Computed values

Formula	Space group	Case	Functional	Remark	Result
B(OH)2-OSi(OH)3 + F⁻ reaction in water (B-O cleavage, borosilicate glass cluster model)	-	1 further explicit water, etchant at 1 mol/L, associative path	ωB97M-V/C-PCM//B3LYP-D4	this method missed its lab check; with so few waters the barrier may be far off	activation free energy at 25 °C (largest rise from the reactants or any earlier minimum) 83.3 kJ mol⁻¹; log10 k (Eyring, per bond, k in s⁻¹, 25 °C, 1 M etchant) -1.8
(101) surface of α-cristobalite SiO2 with a single-silanol density of 4.9 nm⁻²	-	N atom (in C6H18N3O3Zr; bonded to 2 C and Zr; one of 3 alike) of the adsorbed product of the step O-Zr(NMe2)3* + O3 → O-Zr(NMe2)2(NMeCH2-OOOH)* (earlier: Zr(NMe2)4 binds at O-H and loses NMe2 as HNMe2), coverage 0.61 per nm²	r2SCAN+rVV10	the product may have lower forms	minimum N–C bond length 1.40 Å; maximum bond distance r_max(N–C) 1.46 Å; interatomic distance between bonded N and Zr atoms 2.10 Å; height z (z = 0 at the top heavy atom of the adsorbate-free surface) 2.5 Å
diffusion of N within the plane of the Σ3 (112)/[1-10] symmetric tilt GB of FCC Cu	-	-	DFT (PBEsol)	the same calculation in r2SCAN missed its lab check	ΔE_sub of N relative to the most stable N state there 0.58 eV; relative stability of the N interstitial (energy above the lowest-energy N state there) 0.00 eV
the gas-phase protolysis HfF3I + HI → HfF2I2 + HF	-	-	PBE0-D3(BJ)//ωB97X-D3(BJ)	the same calculation in ωB97M-V missed its lab check on activation energies; the saddle lies below the separated products	enthalpic barrier at 298 K from infinitely separated reactants along the singlet reaction path 24.1 kJ mol⁻¹
fluorinated wurtzite ZnO(10-10), with 11.9 F per nm²	-	surface Zn atom (bonded to O and 2 F, and to 2 F of the adsorbate; 2.6 Å below the adsorbate-free surface's top heavy atom) beside intact adsorbed MoF6, coverage 0.75 per nm²	r2SCAN ΔSCF on r2SCAN+rVV10 geometries	its lab check passed, but had no case like this; the surface is metastable, as it has a lower form; partly dissociated, with a bond stretched by over 18%; its calibration, in a metal, may not carry over; at best metastable, as a reacted form is lower; a bond of the surface opens	Zn 2p3/2 BE (vs. E_vac of the adsorbate-free surface, one-point calibration to experiment) 1029.11 eV
Ru	P63/mmc	randomly placed Ag atoms on Ru sites, 6.2 per 100 lattice sites	LDA on PBEsol geometries	-	Fermi-level DOS per atom 0.83 states/(eV atom)
hydroxyl-covered monoclinic HfO2(001) with a bridging OH density of 7.6 × 10¹⁴ cm⁻²	-	O atom (in C5HF6O2; bonded to C, and to Hf of the surface) of reacted hexafluoroacetylacetone (enol) (split into C5HF6O2 (on Hf) and H (on O)), coverage 0.95 per nm²	PBEsol ΔSCF on r2SCAN+rVV10 geometries	not checked against measurements; other products may be lower	shift in O 1s binding energy from O bonded to C in gaseous Hhfac -1.90 eV
β-phase Si3N4 (0001) surface with areal densities of 6.0 NH2/nm² and 6.0 NH/nm²	-	band of the rock of NH2 bonded to Hf and N (mixed with the twist of NH2 bonded to Hf and N; one mode per cell) at the reacting site after the step N-HfCl3* + N2H4 → N-HfCl2(NHNH2)* + HCl (earlier: HfCl4 binds at N-H and loses Cl as HCl), 1.5 nm² cell	DFT (PBEsol)	such values missed their lab check in r2SCAN+rVV10; the product may have lower forms; less sure, as it couples to atoms that were held	harmonic wavenumber 575 cm^-1
diamond cubic Si	Fd-3m	Au on Si's site next to Te on Si's site, charge 0, spin 1/2, about Cs symmetry, nucleus: Te with 3 Si at 2.56 to 2.57 Å and 1 Au at 2.75 Å, part of the defect, 2.75 Å from the atom with the most spin	r2SCAN on HSE06 geometries	the isotropic part lacks core polarization; in a test radical the isotropic part was over 25% off the all-electron value	isotropic ¹²⁵Te hyperfine coupling a 35.8 MHz; anisotropic ¹²⁵Te hyperfine constant b (A∥ = a + 2b) 2.43 MHz
interstitial B at the metastable form of the coincidence interface of C54 TiSi2(001) with N-terminated TiN(111)	-	one solute atom per 1.38 nm², matched at 7:19 surface cells, rotated by 4.2°, TiN strained by -3.1% and -3.6%, with a the shortest axis and c the longest	RPBE	the same calculation in r2SCAN missed its lab check; an idealized interface, with no sites tried inside the TiN; the clean interface may be only metastable; the fracture surfaces are metastable; may depend strongly on the coverage; the host has moments that may be an artifact; the conductor would break within itself first	Rice-Wang embrittlement energy per solute atom, signed negative for embrittlers and positive for cohesion enhancers, solute ending up on the TiN fracture surface -2.18 eV
the reaction AlH2* + CuI* → AlH2I* + Cu* on Al/Cu-terminated η2-CuAl(001) (axes b < c < a)	-	-	RPBE//rev-vdW-DF2	the saddle is only one stage's, and another may be higher; DFT didn't follow the whole path	energy barrier measured from the isolated adsorbed reactants 0.45 eV
[Mn(C2H5NO2)(OH)(H2O)4]2+ in water	-	octahedral, quintet, ligand bound by 1 carboxyl O, protonated at amine N; ligand, in any protonation state: glycinate	ωB97M-V/SMD//B3LYP-D4 with no outer waters	-	Mn–O(carboxyl) Wiberg bond index 0.35; bond order between manganese and coordinated OH⁻ from Wiberg analysis 0.75; smallest Mn–O(water) Wiberg bond index (WBI) 0.19; Mn–H₂O Wiberg bond order (highest value) 0.25
cubic Sc2O3	Ia-3	Al on Sc's site next to F on O's site, charge +1, on the Sc site with 6 O at 2.12 Å, atom: Sc with 5 O at 2.03 to 2.16 Å and 1 F at 2.27 Å, 2.3 Å from the defect	PBEsol ΔSCF on r2SCAN geometries	such values missed their lab check, which had only other elements	Sc 2p binding energy shift with respect to the corresponding site in the pristine bulk 0.43 eV; ΔEB(Sc 2p) relative to the perfect-crystal Sc site average 0.40 eV
Si3H8* → SiH3SiHSiH3* + H* on CoSi(100) (Co/Si-terminated) with 2.6 nm⁻² of preadsorbed acetylacetonate	-	1.56 nm² cell, acac: acetylacetonate	rev-vdW-DF2	-	d(Si–H) at the transition state for the bond being cleaved 2.83 Å; magnitude of the imaginary frequency at the transition state in the rigid-slab approximation 451 cm^-1; total net Bader charge of the adsorbed species in the TS geometry -0.29 e; ZPVE correction to the forward barrier height -0.06 eV
otherwise unpassivated InP(110) surface	-	reaction C2H5* + H* → C2H6(g) (recombinative desorption) at two bonded surface atoms (In-C2H5 and P-H), 1.47 nm² cell	ωB97M-V//r2SCAN+rVV10	not checked against measurements	reaction energy to the separated products -0.04 eV; reaction energy to the adsorbed products, before desorption -0.38 eV; energy cost of desorbing the gaseous product from the surface 0.34 eV
cubic magnesium monoxide	Fm-3m	lithium-nitrogen pair (LiMg–NO), charge +3, spin 1/2, about Cs symmetry, nucleus: Mg with 6 O at 2.03 to 2.42 Å, 3.23 Å from the atom with the most spin, mean of 2 alike	hybrid DFT (HSE06)	the isotropic part lacks core polarization	²⁵Mg principal hyperfine coupling constant of smallest magnitude -0.09 MHz; ²⁵Mg principal hyperfine coupling constant of intermediate magnitude -0.10 MHz; largest-magnitude principal value of the ²⁵Mg hyperfine tensor -0.59 MHz
hexagonal VN	P$\bar{6}$m2	silver substitutional on nitrogen	PBEsol on r2SCAN geometries	not checked against measurements	solution energy of Ag relative to bulk Ag and N2 12.06 eV
Mg-substituted InSb (F-43m, 3.12% Mg occupancy on the In site, 4.5×10²⁰ cm⁻³)	-	periodic array of neutral dopants, at the undoped r2SCAN+rVV10 lattice, no spin-orbit coupling	LAK on r2SCAN geometries	not checked against measurements	Fermi level depth below the valence band maximum (undoped host, rigid-band approximation, same hole concentration) 0.198 eV; D(EF) for rigid bands of the pure host at matched hole density 3.6e+21 per eV per cm³
alpha-aluminum(III) oxide	R-3c	iron interstitial (Fe_i), neutral, 2 unpaired electrons, 1e20 defects/cm³, averaged over directions	PBEsol (partly with r2SCAN force constants) + T-matrix and Boltzmann transport	the same calculation in r2SCAN missed its lab check; leaves out scattering by the defect's spin or reorientation; may not be converged in the phonon mesh	drop in κ_lat at T = 300 K 33 %; defect-induced thermal resistivity at 300 K 14 m K/kW
the reactant complex of the gas-phase ligand exchange HfH2F2 + BH3 → HfH3F + BH2F	-	singlet	r2SCAN-D4//ωB97X-D3(BJ)	not checked against measurements	enthalpy change from the free reactants at 298 K -233.4 kJ mol⁻¹
amorphous In-Ga oxide (In:Ga = 1:2)	-	O atom (bonded to 1 In and 2 Ga; 3.32 Å from the defect) at interstitial H (charge +1; as a hydroxyl; nearest metals Ga at 2.3 Å, Ga at 2.5 Å, Ga at 2.6 Å, In at 2.8 Å and In at 2.9 Å)	DFT (r2SCAN)	such values missed their lab check; a learned potential made the glass	nuclear quadrupole coupling constant C_Q of ¹⁷O 5.94 MHz; EFG asymmetry parameter η 0.37
non-crystalline MgAl2O4	-	reaction Al-O + HF → Al-F + H-O of one molecule with one Al-O bond, mean over 3 typical bonds	rev-vdW-DF2 on r2SCAN+rVV10 geometries	the same calculation in r2SCAN+rVV10 missed its lab check on reaction energies; a learned potential made the glass; the search is unsure in glasses with a metal; many such bonds gave no path; at some sites the attacked bond doesn't fully break; at some sites it includes a lasting rearrangement of the glass	product-state energy with the free molecule plus empty glass as the zero of energy (negative = more stable) -0.23 eV
first transition state along the H3PO4-mediated Si–Ge hydrolysis pathway of an aqueous SiH2(OH)-GeH3 cluster representing SiGe	-	3 further explicit waters, etchant at 1 mol/L, direct path with no adduct; at this point: Si-O forms, Si-Ge breaks and 2 H transfers	B3LYP-D4/C-PCM	-	internuclear distance of the scissile Si–Ge bond to the leaving group 3.076 Å; magnitude of the imaginary wavenumber 85 cm^-1; internuclear distance of the nascent Si–O bond 1.700 Å; angle θ between the incipient bond and the bond to the leaving group (LG) 177 deg
Al4Sb3As	P-43m	Cu on Al's site, an ordered alloy	DD-RSH-CAM	this method missed its lab check on levels	luminescence band width at 300 K for capture of an electron by the defect with charge -1 0.22 eV
lanthanum and vanadium co-doped HfO2, monoclinic P21/c polymorph, 6.25% and 6.25% of cation sites respectively	-	stress-free, one quasi-random Hf28La2V2O64 cell	HSE06 on r2SCAN+rVV10 geometries	not checked against measurements	calculated energy gap (counting any defect levels) 3.3 eV
[Sn(C6H6O7)(H2O)] (solvent: water)	-	distorted seesaw, singlet, ligand bound by 1 alcohol OH and 2 carboxyl O, protonated at carboxyl O and coordinated alcohol O; ligand, in any protonation state: citrate	B3LYP-D4/C-PCM with no outer waters	-	shortest tin–carboxyl oxygen bond length 2.178 Å; longest Sn–O(carboxyl) bond length 2.200 Å; length of the Sn–OH bond to the ligand's alcohol group 2.381 Å; Sn–O(water) bond distance 2.485 Å
wurtzite aluminium nitride	-	boron-nitrogen pair (B_Al–N_i), charge +2, spin 1/2, about Cs symmetry, nucleus: B with 3 N at 1.45 to 1.47 Å, part of the defect, 1.45 Å from the atom with the most spin	r2SCAN on HSE06 geometries	-	CQ(¹¹B) 4.30 MHz; net spin within the atom's Voronoi cell -0.012 electrons
a-InZnO (In:Zn = 1:3)	-	O atom (bonded to 1 In and 3 Zn; 3.34 Å from the defect) at an O vacancy with one H 2.1 Å away (charge -1; as H on metal; the missing O was bonded to 2 In and 2 Zn; the metals nearest to the vacant site are Zn at 1.7 Å, In at 2.0 Å, Zn at 2.3 Å, In at 2.6 Å and Zn at 2.6 Å)	DFT (r2SCAN)	not checked against measurements; a learned potential made the glass; it may ionize in a larger cell; metals trap two of the electrons, and in HSE06 such forms are almost never as stable as charge +1; without the cell's charged background, about 0.2 eV higher per unit of positive charge; with the core hole its sign may differ	ΔEB(O 1s, initial state) with respect to the pristine-film O average -0.22 eV; initial-state O 1s core-level shift (CLS) from the same atom's binding energy in the pristine structure -0.14 eV
abstraction reaction WOCl4 + GeH3 → WOCl3 + GeH3Cl in the gas phase	-	-	ωB97X-D3(BJ)	-	W Hirshfeld charge (first product) 0.63 e; r_Ge–Cl (new bond in product 2) 2.15 Å; Mayer bond order of the second product's new germanium–chlorine bond 1.01; Hirshfeld (stockholder) charge on the second product's Ge atom 0.33 e
WH(O)F3 + BH3 → WH2(O)F2 + BH2F (gas-phase ligand exchange)	-	-	CCSD(T)//ωB97X-D3(BJ)	not checked against measurements	ΔH of reaction at 298 K -35.6 kJ mol⁻¹
GaN	-	substitutional technetium impurity at the gallium site, charge +2, spin 1, about C3v symmetry, nucleus: Ga with 4 N at 1.92 to 2.02 Å, 3.24 Å from the atom with the most spin, mean of 6 alike	hybrid DFT (HSE06)	the isotropic part lacks core polarization	smallest-magnitude principal value of the ⁶⁹Ga hyperfine tensor 24.0 MHz; intermediate-magnitude principal value of the ⁶⁹Ga hyperfine tensor 24.2 MHz; largest-magnitude principal value of the ⁶⁹Ga hyperfine tensor 33.4 MHz
hydroxylated (001)-oriented monoclinic ZrO2 with 7.5 bridging OH nm⁻², plus 0.9 adsorbed HCl nm⁻²	-	1.07 nm² cell	r2SCAN+rVV10	from a provisional projection	initial mean ICOHP of intact O–Zr backbonds, surface O later bonded to 1 added H -6.25 eV; avg. ICOHP (O–Zr back bonds, intact), after modification, surface O bound to 1 added H -3.36 eV